Computed values

With TM, we obtain for Ag2FeSnS4 (Pmn21) (remark: not the ground state) a largest atomic spin magnetic moment of 3.172 μB.